DFT results

According to r2SCAN meta-GGA, one added water molecule (whole or as two hydroxyls) in amorphous In-Ga-Zn oxide (In:Ga:Zn = 4:1:1) (charge 0, as two hydroxyls, with O bonded to In at 2.25 Å, In at 2.28 Å, In at 2.46 Å, and O bonded to In at 2.30 Å, In at 2.36 Å, In at 2.43 Å, In at 2.55 Å) (remark: a learned potential made the glass) has a highest harmonic wavenumber of the defect with the host atoms frozen of 3459 cm-1 and an average Bader charge of those O atoms of -1.31 e. According to ωB97M-V//ωB97X-D3(BJ), the gas-phase dissociative ionization e⁻ + SnH(OH)3 → Sn(OH)3⁺ + H + 2 e⁻ (remark: not checked against measurements) has a 0 K thermochemical limit for the reaction of 11.11 eV.